PbSiCSn [P3m1]
functional: DFT (LDA)
DOS at the Fermi level: 0.321 states/eV per atom

LaCuO2 [P3m1]
functional: DFT (LDA)
DOS at the Fermi level: 0.184 states/eV per atom
mean Fermi speed: 1.678 10⁵ m/s

RuTiPb2O6 [I4/m]
functional: DFT (r2SCAN)
DOS at the Fermi level: 0.251 states/eV per atom
spin polarization near the Fermi level: -100 %
highest spin moment of any atom: 1.126 Bohr magnetons

ZrHfN [Cmmm], at 4 gigapascals
functional: rev-vdW-DF2
DOS at the Fermi level: 0.472 states/eV per atom

CSi3 [P-4m2]
functional: DFT-PBEsol
DOS at the Fermi level: 0.123 states/eV per atom

VTaNbC3 [P3m1]
functional: DFT-PBEsol
DOS at the Fermi level: 0.397 states/eV per atom

NbTaN2 [P-6m2], at 12 gigapascals
functional: vdW-DF-C09
DOS at the Fermi level: 0.177 states/eV per atom
mean Fermi speed: 4.792 10⁵ m/s

GeSb [P63/mmc]
functional: LDA (VWN)
DOS at the Fermi level: 0.449 states/eV per atom
mean Fermi speed: 8.294 10⁵ m/s

γ-TiCu [P4/nmm], +1% biaxial strain in the (100) plane
functional: DFT-PBE
DOS at the Fermi level: 0.627 states/eV per atom
mean Fermi speed: 3.908 10⁵ m/s

MnSe [P63/mmc]
functional: revPBE
remark: not the ground state
DOS at the Fermi level: 0.674 states/eV per atom
mean Fermi speed: 3.261 10⁵ m/s
spin polarization near the Fermi level: 22.72 %
highest spin moment of any atom: 4.233 Bohr magnetons

Sn3ZnMn2Sr2 [I4mm]
functional: DFT-PBEsol
DOS at the Fermi level: 0.605 states/eV per atom
spin polarization near the Fermi level: -32.86 %
highest spin moment of any atom: 3.049 Bohr magnetons

PbHgMo4 [C2/m], at 12 gigapascals
functional: DFT-PBE
DOS at the Fermi level: 0.675 states/eV per atom